{"compound": "MoCoGa", "space_group": "I4mm", "system": "(100) surface, 11.0 Å film", "method": "HSE06 hybrid DFT", "theoretical VBM–CBM gap [eV]": 0.0}
{"compound": "intermetallic Sc2Pd3Au4", "space_group": "C2/m", "method": "HSE06 hybrid DFT", "theoretical VBM–CBM gap [eV]": 0.0}
{"compound": "intermetallic Hf3NbAl2(10-10)", "space_group": "P-3m1", "system": "8.3 Å thick", "method": "HSE06 hybrid DFT", "theoretical VBM–CBM gap [eV]": 0.0}
{"compound": "intermetallic MnNi3Zn2(10-10)", "space_group": "P-3m1", "system": "3.5 Å thick", "method": "HSE06 hybrid DFT", "theoretical VBM–CBM gap [eV]": 0.0}
{"compound": "CaCoSb2", "space_group": "P4/nmm", "system": "(100) surface, 8.5 Å film", "method": "PBEsol+DMFT", "theoretical VBM–CBM gap [eV]": 0.0}
{"compound": "lanthanum palladium silver germanide La2PdAgGe2", "space_group": "P-6m2", "system": "(11-20) facet, 6.6 Å thick", "method": "HSE06 hybrid DFT", "theoretical VBM–CBM gap [eV]": 0.0}
{"compound": "cadmium mercury selenide Cd3HgSe4", "space_group": "Pmn21", "method": "vdW-DF2", "theoretical VBM–CBM gap [eV]": 0.0}
{"compound": "Li2TlAsS4", "space_group": "I-42m", "method": "HSE12+SOC", "theoretical VBM–CBM gap [eV]": 2.6}